Formula, Symmetry, Case, Method, Remark, Result
Al₃As₅In₃Sb, "P3m1, trigonal", cell parameters taken from In₃Al₃P₅Sb, r²SCAN, -, median of the optical transition energies 4.513 eV
As₂O₈PbTi, "C2/m, monoclinic", cell parameters taken from BaTiAs₂O₈, TASK, -, median of the optical transition energies 8.184 eV
ordered Ga₀.₈Al₀.₂P, "I-4m2, tetragonal", at 4.5 GPa, TASK, -, median of the optical transition energies 5.825 eV
Sr3PSb, Pmmn, -, TASK, -, median of the optical transition energies 4.792 eV
BiF3, P63/mmc, at 10 GPa, HSE06+BSE, -, median of the optical transition energies 7.471 eV
chalcopyrite AgAlSe2, I-42d, -0.8% uniaxial strain along [110], GGA-PBEsol, -, median of the optical transition energies 4.915 eV; strain energy per atom 0.272 meV/atom; longitudinal stress in uniaxial tension (+) or compression (−) -0.442 GPa
ordered Mg₀.₅Cd₀.₅Te, "Amm2, orthorhombic", +1% strain applied along the [010] axis, SOGGA, -, median of the optical transition energies 4.407 eV; strain energy per atom 0.198 meV/atom; longitudinal stress in uniaxial tension (+) or compression (−) 0.234 GPa
BiCa₂CdP, "Cmc2₁, orthorhombic", -, SCAN+rVV10, -, median of the optical transition energies 3.285 eV
ordered Hf₀.₅Zr₀.₅S₁.₇₅Se₀.₂₅, "P3m1, trigonal", -, r²SCAN+D3(BJ), -, median of the optical transition energies 4.468 eV
SSb₂Te₂, "P2/m, monoclinic", +1% strain applied along the [010] axis, r²SCAN+rVV10, -, median of the optical transition energies 1.828 eV; strain energy per atom 0.561 meV/atom; longitudinal stress in uniaxial tension (+) or compression (−) 0.615 GPa
scheelite-type O₄SiZr, -, at 8 GPa, r²SCAN, -, median of the optical transition energies 10.20 eV
ordered ZrAuAl₀.₂₅Ga₀.₇₅, "P-43m, cubic", "ε = +3% along [001], all other strain components zero", GGA-PBEsol, -, median of the optical transition energies 2.306 eV; strain energy per atom 9.507 meV/atom; longitudinal stress in uniaxial tension (+) or compression (−) 5.003 GPa
NiAs-type BaO, "P6₃/mmc, hexagonal", "(11-20) biaxial strain, ε∥ = -2.4%, ε⊥ = 0", LDA, -, median of the optical transition energies 7.375 eV; strain energy per atom 14.65 meV/atom; mean in-plane normal stress in the tension-positive convention -5.250 GPa
ordered IrBiTe₀.₂₅S₀.₇₅, "R3, rhombohedral", -, HSE06+BSE, -, median of the optical transition energies 3.109 eV
NaGaTe2, P-4m2, -, HSE06+BSE, -, median of the optical transition energies 4.171 eV
F₃O₃SeTl₃, "R3m, rhombohedral", -, GGA-PBEsol, doubtful: two programs disagree under PBEsol, median of the optical transition energies 5.494 eV
chalcopyrite As₂MgSi, -, biaxially strained by -1.5% in the (100) plane, HLE17, -, median of the optical transition energies 4.734 eV
Li2CuSbS4, Pc, -1% biaxial strain in the (001) plane, r²SCAN, -, median of the optical transition energies 5.215 eV; strain energy per atom 1.023 meV/atom; mean in-plane normal stress in the tension-positive convention -1.245 GPa
Xe, Im-3m, at 0.5 GPa, r²SCAN+D3(BJ), -, median of the optical transition energies 10.60 eV
ClOSb, "P4/nmm, tetragonal", cell parameters taken from SbOBr, HSE06+BSE, -, median of the optical transition energies 5.444 eV
NaScTe₂, "R-3m, rhombohedral", -, LDA, -, median of the optical transition energies 3.226 eV
Cu₃La₃Sb₄, "I-43d, cubic", -, vdW-DF2, -, median of the optical transition energies 1.938 eV
Sn2BiAsSe2S3, Cm, -, r²SCAN, -, median of the optical transition energies 1.230 eV
BiCl₆CsMg, "P312, trigonal", at 3 GPa, r²SCAN, -, median of the optical transition energies 9.214 eV